When Zn5Ga (space group P-6m2, no. 187) is calculated with PBEsol, the a is 2.679 Å, the c lattice constant is 14.20 Å, the density is 7.460 g/cc, the mean NN distance is 2.679 Å, the minimum distance from Zn to its nearest neighbors is 2.679 Å and the longest Zn–neighbour distance in the first coordination sphere is 3.013 Å. We ran PBEsol on MgCd2Te3 (space group P3m1) (+2% biaxial strain in the (0001) plane) and found that its a is 4.675 Å, its c lattice constant is 11.00 Å, its density is 5.037 g/cc, its mean NN distance is 2.810 Å, its minimum distance from Te to its nearest neighbors is 2.791 Å and its longest Te–neighbour distance in the first coordination sphere is 2.839 Å. When Ge3Si3N8 (space group R3) (-1.5% uniaxial strain along [0001]) is calculated with PBEsol, the a is 9.402 Å, the c lattice constant is 5.669 Å, the density is 4.755 g/cc, the mean NN distance is 1.761 Å, the minimum distance from Si to its nearest neighbors is 1.729 Å and the longest Si–neighbour distance in the first coordination sphere is 1.789 Å. When SrTiO3 (space group P4mm) (at 1.5 GPa) is calculated with PBEsol, the a is 3.885 Å, the c lattice constant is 3.888 Å, the density is 5.192 g/cc, the mean NN distance is 2.088 Å, the minimum distance from Ti to its nearest neighbors is 1.914 Å and the longest Ti–neighbour distance in the first coordination sphere is 1.974 Å. Experiment gives SrTiO3 (isometric, Pm-3m) at ambient pressure a density of 5.13 g/cm³ (single crystal). When Ba2LaSbO6 (space group R-3, no. 148) ((0001) in-plane biaxial strain of +1%) is calculated with PBE, the a is 6.247 Å, the c lattice constant is 14.81 Å, the density is 6.281 g/cc, the mean NN distance is 2.223 Å, the minimum distance from Ba to its nearest neighbors is 2.797 Å and the longest Ba–neighbour distance in the first coordination sphere is 2.797 Å. We ran PBE on IrCo3Si4 (space group R3) (-1% uniaxial strain along [0001]) and found that its a is 6.423 Å, its c lattice constant is 7.784 Å, its density is 8.623 g/cc, its mean NN distance is 2.341 Å, its minimum distance from Co to its nearest neighbors is 2.308 Å and its longest Co–neighbour distance in the first coordination sphere is 2.816 Å. When ordered Mg0.5Zn0.5Se (space group R3m, no. 160) is calculated with PBE, the a is 4.145 Å, the c lattice constant is 20.36 Å, the density is 4.072 g/cc, the mean NN distance is 2.512 Å and the minimum Zn–neighbor distance d_min is 2.483 Å. We ran PBE on Mn2Co3Ni3 (space group P-4m2, no. 115) (ε_[001] = +2%, uniaxial) and found that its a is 3.542 Å, its c lattice constant is 7.124 Å, its density is 8.600 g/cc, its mean NN distance is 2.497 Å, its minimum distance from Ni to its nearest neighbors is 2.504 Å and its longest Ni–neighbour distance in the first coordination sphere is 2.533 Å.